CsRb3Mg2Sn2 (space group #6); PBEsol; average distance from the Mg site to its 2 nearest neighbors: 2.790 Å
Mg3HfSe2Br6 (space group #14); PBEsol; average distance from the Mg site to its 2 nearest neighbors: 2.521 Å